## extra oxygen atom in an interstitial position near the boundary between Al₂O₃ (amorphous) and In₂O₃(001) (bixbyite), 0.0 Å into the amorphous Al2O3 from interface 2, bonded to 2 Al + 1 O at charge +2, bonded to 4 In at charge -2
TASK results
remark: one site in one model; the defect moves or rebonds away from this site; the same calculation in HSE06 missed its lab check
0/-2 transition level above the VBM of bixbyite In₂O₃: 1.73 eV